We ran HSE06+D3(BJ) on C16H6F4N2O2 (P21/c) (at 2 GPa) and found that its mean electron mass is 3.99 m_e.
We ran CHGNet 0.3.0 (machine-learned potential) on Sr3Ca3HfO8 (C2/m) (+2% uniaxial strain along [001], other dimensions held) and found that its energy relative to the unstrained cell is 2.702 meV/atom and its uniaxial stress, positive in tension is 2.626 GPa.
When RaAs2O6 (P-31m) is calculated with hybrid DFT (HSE06) (remark: doubtful), the hole mass (harmonic mean over directions) is 1.795 m_e.
We ran LDA+SOC on Co7 W1 (I4/mmm) and found that its density of states within about 0.2 eV of the Fermi level is 1.333 states/eV per atom, its largest spin moment on one atom is 1.422 μB and its largest orbital moment on one atom, in size is 0.066 μB.
We ran DFT-PBEsol on dimagnesium silicate (P-3m1) (uniaxial strain ε = -1.5% along [1-100]) and found that its onset of strong absorption (10 per μm) is 5.941 eV, its reflectance at 589 nm is 7.287 %, its refractive index at 589 nm is 1.740, its extinction coefficient at 589 nm is 0.000, its refractive index at 193 nm is 2.002 and its extinction coefficient at 193 nm is 0.193. In the lab, unstrained Mg2SiO4 (forsterite) shows a refractive index of 1.67 (at 589 nm, single value for birefringent crystal).
When Al1 Mo4 Ti1 (C2/m) (+1.5% [001] uniaxial strain, lateral dimensions fixed) is calculated with DFT (r2SCAN), the mean distance to the nearest neighbour is 2.664 Å, the shortest distance from Mo to its first shell of neighbours is 2.620 Å and the longest distance from Mo to its first shell of neighbours is 3.276 Å.
When Gd1 H2 I4 La1 (C2/m) is calculated with PET-OMat-S+D3(BJ) (machine-learned potential), the lowest optical phonon at the zone centre (negative if imaginary) is 18.31 cm⁻¹.
We ran r²SCAN+D3(BJ) on Se6 Ti2 Zr1 (C2/m) and found that its density of states within about 0.2 eV of the Fermi level is 0.121 states/eV per atom.